Task: estimate the r2SCAN+rVV10 result for In₇Ni₉Cs₂Sb₄ (R3̄m, no. 166) (no spin).
Answer: calculated band gap Eg 0.00 eV

Q: What does HSE give for CuNbO3 (R-3)?
A: The calculated band gap Eg is 2.41 eV.
In the lab, CuNbO3 (phase not stated) shows a band gap of 2.0 eV (approximate).

Task: estimate the r2SCAN+rVV10 result for NbSnS₂ (R3̄m, no. 166).
Answer: calculated band gap Eg 0.00 eV

Task: estimate the HSE result for ordered Sn₀.₇₅Ge₀.₂₅O₂ (Immm, no. 71).
Answer: calculated band gap Eg 2.97 eV

Q: What does HSEsol give for 2H-aluminum nitride?
A: The calculated band gap Eg is 5.67 eV.
In experiments on it, the band gap is 6.02 eV (wurtzite, 298 K).

Task: estimate the DD-r2SCANH with spin-orbit coupling result for NaLuW₂O₈ (sodium lutetium tungstate) (I4̄, no. 82).
Answer: calculated band gap Eg 6.38 eV

Task: estimate the r²SCAN result for ThNbB4 (Cmmm).
Answer: calculated band gap Eg 0.00 eV

Task: estimate the HSE result for AlMg₂Y₃Si₂O₁₂ garnet (I4₁/acd, no. 142).
Answer: calculated band gap Eg 5.67 eV

Task: estimate the G0W0 with spin-orbit coupling result for CdSe₂ (Pnnm, no. 58).
Answer: calculated band gap Eg 0.97 eV

Q: What does HSE give for UB6O12 (R-3)?
A: The calculated band gap Eg is 4.09 eV.

Q: What does r2SCAN+rVV10 give for Ta₃Sr₂Cs₂O₁₀ (I4/mmm, no. 139)?
A: The calculated band gap Eg is 0.00 eV.

Task: estimate the HSE result for Cu₂SrO₄ (Fmmm, no. 69).
Answer: calculated band gap Eg 2.47 eV

Q: What does DD-r2SCANH with spin-orbit coupling give for K2CuVSe4 (Fddd)?
A: The calculated band gap Eg is 1.70 eV.

Q: What does HSE give for YRbTe₂ (R3̄m, no. 166)?
A: The calculated band gap Eg is 2.01 eV.

Task: estimate the GGA-PBEsol result for La₃Ca₂Ge₃ (P6₃/mcm, no. 193).
Answer: calculated band gap Eg 0.00 eV

Q: What does HSE give for CuRbS₄ (C2/c, no. 15)?
A: The calculated band gap Eg is 2.22 eV.

Task: estimate the DD-r2SCANH with spin-orbit coupling result for K2TaNbO6 (P4mm).
Answer: calculated band gap Eg 3.66 eV
In experiments on KTa0.5Nb0.5O3 (alloy), the band gap is 3.6 eV.

Task: estimate the HSE result for BiO(NO₃) (bismuthyl nitrate) (Cmme, no. 67).
Answer: calculated band gap Eg 3.26 eV

Task: estimate the HSE result for ordered GeTe₀.₂₅Se₀.₇₅ (R3m, no. 160).
Answer: calculated band gap Eg 0.37 eV

Q: What does G0W0 with spin-orbit coupling give for In₄RbAs₃S₂ (P4̄m2, no. 115)?
A: The calculated band gap Eg is 1.07 eV.

Task: estimate the HSE result for Sn₃O₂F₂ (Pbcn, no. 60).
Answer: calculated band gap Eg 1.30 eV

Task: estimate the HSE06+D3 result for Bi2ZnB2O7 (P-421m).
Answer: calculated band gap Eg 3.68 eV
Experiment gives Bi2ZnB2O7 (phase not stated) a band gap of 3.03 eV.

Q: What does HSE give for NiAg₂EuC₁₆N₁₂ (Pm, no. 6)?
A: The calculated band gap Eg is 1.94 eV.

Q: What does r²SCAN give for Zr3V2Si3C (P63/mcm)?
A: The calculated band gap Eg is 0.00 eV.

Q: What does HSE give for BeGeAs2 (I-42d)?
A: The calculated band gap Eg is 1.28 eV.

Task: estimate the HSE result for AsPS₃ (P2₁/c, no. 14).
Answer: calculated band gap Eg 2.98 eV

Task: estimate the HSE result for Cu₂SiSe₂S (Cc, no. 9).
Answer: calculated band gap Eg 1.67 eV

Q: What does HSE give for Cs12Zn5GeSe12 (P1)?
A: The calculated band gap Eg is 2.86 eV.

Task: estimate the r²SCAN result for Nd2Ru2Al2B (I4/mmm) (remark: 4f levels left out).
Answer: calculated band gap Eg 0.00 eV

Task: estimate the r²SCAN result for Ga₅CoO₉ (C2/m, no. 12).
Answer: calculated band gap Eg 2.03 eV

Task: estimate the HSE result for Mo₆AsTe₆Br (R3̄, no. 148).
Answer: calculated band gap Eg 0.00 eV

Q: What does r2SCANh give for Al₁₅Ag₁₆TlSe₂₄S₈ (P1, no. 1)?
A: The calculated band gap Eg is 2.14 eV.